Calculated properties

Crystal; Space group; System; Theory; Remark; Result
zinc-blende GeSi; -; interstitial O, ordered cell, neutral defect density 1e20 cm⁻³; HSE06 (partly with r2SCAN force constants) + T-matrix and Boltzmann transport; "the same calculation in r2SCAN missed its lab check; from a small supercell, whose images affect the defect strongly; the real, disordered material conducts heat much less well; rough, as an atom is too loosely held to be harmonic"; "mean phonon-defect scattering rate τ⁻¹ at 0.5 THz from the force-constant perturbation VK alone 0.0025 ns⁻¹; mean phonon-defect scattering rate τ⁻¹ at 1 THz from the force-constant perturbation VK alone 0.17 ns⁻¹; mean phonon-defect scattering rate τ⁻¹ at 1.5 THz from the force-constant perturbation VK alone 45 ns⁻¹; mean phonon-defect scattering rate τ⁻¹ at 2 THz from the force-constant perturbation VK alone 7.1 ns⁻¹; mean phonon-defect scattering rate τ⁻¹ at 3 THz from the force-constant perturbation VK alone 49 ns⁻¹; mean phonon-defect scattering rate τ⁻¹ at 4 THz from the force-constant perturbation VK alone 29 ns⁻¹"
3C-SiC; F-43m; Sc on Si's site, charge -1, no free-carrier scattering, 1e20 defects/cm³; HSE06 (partly with r2SCAN force constants) + T-matrix and Boltzmann transport; "the same calculation in r2SCAN missed its lab check on dopants that give free carriers; the defect's scattering is probably a little low; from a small supercell, whose images affect the defect strongly"; "mean phonon-defect scattering rate τ⁻¹ at 2 THz from the force-constant perturbation VK alone 0.21 ns⁻¹; mean phonon-defect scattering rate τ⁻¹ at 3 THz from the force-constant perturbation VK alone 1.1 ns⁻¹; mean phonon-defect scattering rate τ⁻¹ at 4 THz from the force-constant perturbation VK alone 4.6 ns⁻¹; mean phonon-defect scattering rate τ⁻¹ at 6 THz from the force-constant perturbation VK alone 76 ns⁻¹; mean phonon-defect scattering rate τ⁻¹ at 8 THz from the force-constant perturbation VK alone 150 ns⁻¹; mean phonon-defect scattering rate τ⁻¹ at 12 THz from the force-constant perturbation VK alone 37 ns⁻¹"
diamond cubic Si; -; F at a substitutional site, 1×10²⁰ cm⁻³ defects in the +1 charge state, F displaced from the lattice site on relaxation, without phonon–carrier scattering; r2SCAN + T-matrix and Boltzmann transport; "this method missed its lab check on dopants that give free carriers; rough, as an atom is too loosely held to be harmonic"; "mean phonon-defect scattering rate τ⁻¹ at 1 THz from the force-constant perturbation VK alone 5.5 ns⁻¹; mean phonon-defect scattering rate τ⁻¹ at 1.5 THz from the force-constant perturbation VK alone 470 ns⁻¹; mean phonon-defect scattering rate τ⁻¹ at 2 THz from the force-constant perturbation VK alone 29 ns⁻¹; mean phonon-defect scattering rate τ⁻¹ at 3 THz from the force-constant perturbation VK alone 220 ns⁻¹; mean phonon-defect scattering rate τ⁻¹ at 4 THz from the force-constant perturbation VK alone 140 ns⁻¹; mean phonon-defect scattering rate τ⁻¹ at 6 THz from the force-constant perturbation VK alone 170 ns⁻¹"
zinc-blende GaAs; F-43m; interstitial Si, charge +2, no free-carrier scattering, 1e20 defects/cm³; r2SCAN + T-matrix and Boltzmann transport; "this method missed its lab check on dopants that give free carriers; the defect's scattering is probably a little low"; "mean phonon-defect scattering rate τ⁻¹ at 0.5 THz from the force-constant perturbation VK alone 0.0082 ns⁻¹; mean phonon-defect scattering rate τ⁻¹ at 1 THz from the force-constant perturbation VK alone 0.15 ns⁻¹; mean phonon-defect scattering rate τ⁻¹ at 1.5 THz from the force-constant perturbation VK alone 1.9 ns⁻¹; mean phonon-defect scattering rate τ⁻¹ at 2 THz from the force-constant perturbation VK alone 27 ns⁻¹; mean phonon-defect scattering rate τ⁻¹ at 3 THz from the force-constant perturbation VK alone 68 ns⁻¹; mean phonon-defect scattering rate τ⁻¹ at 4 THz from the force-constant perturbation VK alone 350 ns⁻¹"
wurtzite GaN; P63mc, #186; Ga-site Zr, net charge +1 per defect, number density 1 x 10^20/cm^3, scattering by free charge carriers excluded; PBEsol (partly with r2SCAN force constants) + T-matrix and Boltzmann transport; "the same calculation in r2SCAN missed its lab check on dopants that give free carriers; the defect's scattering is probably a little low; from a small supercell, whose images affect the defect strongly"; "mean phonon-defect scattering rate τ⁻¹ at 1 THz from the force-constant perturbation VK alone 0.10 ns⁻¹; mean phonon-defect scattering rate τ⁻¹ at 1.5 THz from the force-constant perturbation VK alone 0.52 ns⁻¹; mean phonon-defect scattering rate τ⁻¹ at 2 THz from the force-constant perturbation VK alone 1.7 ns⁻¹; mean phonon-defect scattering rate τ⁻¹ at 3 THz from the force-constant perturbation VK alone 11 ns⁻¹; mean phonon-defect scattering rate τ⁻¹ at 4 THz from the force-constant perturbation VK alone 38 ns⁻¹; mean phonon-defect scattering rate τ⁻¹ at 6 THz from the force-constant perturbation VK alone 13 ns⁻¹"
wurtzite AlN; P63mc; Se on N's site, charge +1, no free-carrier scattering, 1e20 defects/cm³; PBEsol (partly with r2SCAN force constants) + T-matrix and Boltzmann transport; "the same calculation in r2SCAN missed its lab check on dopants that give free carriers; the defect's scattering is probably a little low"; "mean phonon-defect scattering rate τ⁻¹ at 2 THz from the force-constant perturbation VK alone 0.25 ns⁻¹; mean phonon-defect scattering rate τ⁻¹ at 3 THz from the force-constant perturbation VK alone 1.7 ns⁻¹; mean phonon-defect scattering rate τ⁻¹ at 4 THz from the force-constant perturbation VK alone 13 ns⁻¹; mean phonon-defect scattering rate τ⁻¹ at 6 THz from the force-constant perturbation VK alone 110 ns⁻¹; mean phonon-defect scattering rate τ⁻¹ at 8 THz from the force-constant perturbation VK alone 110 ns⁻¹; mean phonon-defect scattering rate τ⁻¹ at 12 THz from the force-constant perturbation VK alone 77 ns⁻¹"
cubic BAs; -; B-site Co, defect density 1e20 cm-3, -1 charge state, 3 unpaired spins, electron-phonon scattering not included; HSE06 (partly with r2SCAN force constants) + T-matrix and Boltzmann transport; "the same calculation in r2SCAN missed its lab check on dopants that give free carriers; leaves out scattering by the defect's spin or reorientation; from a small supercell, whose images affect the defect strongly"; "mean phonon-defect scattering rate τ⁻¹ at 1.5 THz from the force-constant perturbation VK alone 0.26 ns⁻¹; mean phonon-defect scattering rate τ⁻¹ at 2 THz from the force-constant perturbation VK alone 0.89 ns⁻¹; mean phonon-defect scattering rate τ⁻¹ at 3 THz from the force-constant perturbation VK alone 6.3 ns⁻¹; mean phonon-defect scattering rate τ⁻¹ at 4 THz from the force-constant perturbation VK alone 56 ns⁻¹; mean phonon-defect scattering rate τ⁻¹ at 6 THz from the force-constant perturbation VK alone 66 ns⁻¹; mean phonon-defect scattering rate τ⁻¹ at 8 THz from the force-constant perturbation VK alone 38 ns⁻¹"
α-Al2O3; R-3c; Ge on Al's site, charge +1, no free-carrier scattering, 1e20 defects/cm³; HSE06 (partly with r2SCAN force constants) + T-matrix and Boltzmann transport; "the same calculation in r2SCAN missed its lab check on dopants that give free carriers; the defect's scattering is probably a little low"; "mean phonon-defect scattering rate τ⁻¹ at 2 THz from the force-constant perturbation VK alone 0.014 ns⁻¹; mean phonon-defect scattering rate τ⁻¹ at 3 THz from the force-constant perturbation VK alone 0.091 ns⁻¹; mean phonon-defect scattering rate τ⁻¹ at 4 THz from the force-constant perturbation VK alone 0.38 ns⁻¹; mean phonon-defect scattering rate τ⁻¹ at 6 THz from the force-constant perturbation VK alone 3.3 ns⁻¹; mean phonon-defect scattering rate τ⁻¹ at 8 THz from the force-constant perturbation VK alone 14 ns⁻¹; mean phonon-defect scattering rate τ⁻¹ at 12 THz from the force-constant perturbation VK alone 49 ns⁻¹"
rock-salt MgO; -; O-site C, q = +4, C relaxed off-site to a vacancy–interstitial-like geometry, no electron–phonon scattering, defect density 1e20 cm⁻³; PBEsol (partly with r2SCAN force constants) + T-matrix and Boltzmann transport; "the same calculation in r2SCAN missed its lab check on dopants that give free carriers; the defect's scattering is probably a little low"; "mean phonon-defect scattering rate τ⁻¹ at 2 THz from the force-constant perturbation VK alone 15 ns⁻¹; mean phonon-defect scattering rate τ⁻¹ at 3 THz from the force-constant perturbation VK alone 65 ns⁻¹; mean phonon-defect scattering rate τ⁻¹ at 4 THz from the force-constant perturbation VK alone 290 ns⁻¹; mean phonon-defect scattering rate τ⁻¹ at 6 THz from the force-constant perturbation VK alone 260 ns⁻¹; mean phonon-defect scattering rate τ⁻¹ at 8 THz from the force-constant perturbation VK alone 310 ns⁻¹; mean phonon-defect scattering rate τ⁻¹ at 12 THz from the force-constant perturbation VK alone 350 ns⁻¹"
wurtzite ZnO; -; O-site Se, neutral, defect concentration 1 × 10²⁰ cm⁻³; r2SCAN + T-matrix and Boltzmann transport; this method missed its lab check; "mean phonon-defect scattering rate τ⁻¹ at 1.5 THz from the force-constant perturbation VK alone 2.0 ns⁻¹; mean phonon-defect scattering rate τ⁻¹ at 2 THz from the force-constant perturbation VK alone 13 ns⁻¹; mean phonon-defect scattering rate τ⁻¹ at 3 THz from the force-constant perturbation VK alone 43 ns⁻¹; mean phonon-defect scattering rate τ⁻¹ at 4 THz from the force-constant perturbation VK alone 38 ns⁻¹"
β-Ga2O3; C2/m; Ca on Ga's site, octahedral Ga site, charge -1, no free-carrier scattering, 1e20 defects/cm³; HSE06 (partly with r2SCAN force constants) + T-matrix and Boltzmann transport; "the same calculation in r2SCAN missed its lab check on dopants that give free carriers; the defect's scattering is probably a little low"; "mean phonon-defect scattering rate τ⁻¹ at 1.5 THz from the force-constant perturbation VK alone 1.2 ns⁻¹; mean phonon-defect scattering rate τ⁻¹ at 2 THz from the force-constant perturbation VK alone 5.1 ns⁻¹; mean phonon-defect scattering rate τ⁻¹ at 3 THz from the force-constant perturbation VK alone 51 ns⁻¹; mean phonon-defect scattering rate τ⁻¹ at 4 THz from the force-constant perturbation VK alone 56 ns⁻¹; mean phonon-defect scattering rate τ⁻¹ at 6 THz from the force-constant perturbation VK alone 47 ns⁻¹"
β-Si3N4; P63/m; Cr on Si's site, neutral, 2 unpaired electrons, 1e20 defects/cm³; HSE06 (partly with r2SCAN force constants) + T-matrix and Boltzmann transport; "the same calculation in r2SCAN missed its lab check; leaves out scattering by the defect's spin or reorientation; this method makes the pure crystal's conductivity far too high"; "mean phonon-defect scattering rate τ⁻¹ at 2 THz from the force-constant perturbation VK alone 0.31 ns⁻¹; mean phonon-defect scattering rate τ⁻¹ at 3 THz from the force-constant perturbation VK alone 3.7 ns⁻¹; mean phonon-defect scattering rate τ⁻¹ at 4 THz from the force-constant perturbation VK alone 6.3 ns⁻¹; mean phonon-defect scattering rate τ⁻¹ at 6 THz from the force-constant perturbation VK alone 47 ns⁻¹; mean phonon-defect scattering rate τ⁻¹ at 8 THz from the force-constant perturbation VK alone 89 ns⁻¹; mean phonon-defect scattering rate τ⁻¹ at 12 THz from the force-constant perturbation VK alone 76 ns⁻¹"